DFT results

RPBE gives an B interstitial at the Σ3(111)[1-10] symmetric tilt boundary in CaF2-type NiSi2 (one solute atom per 0.88 nm²) (remark: not checked against measurements; on the faces it's nearly two separate defects) a change in Griffith work of interfacial separation per solute atom (Rice-Wang, negative if embrittling), solute kept at the site where cleavage finds it of 1.17 eV.
RPBE-D3//r2SCAN+rVV10 gives EtSH adsorbed on bare Si(111), with adatoms and rest atoms (2×2) (coverage 0.65 per nm², intact) (remark: the same calculation in r2SCAN+rVV10 missed its lab check; at best metastable, as a reacted form is lower in r2SCAN+rVV10) a ΔE_ads (negative means binding) of -0.61 eV.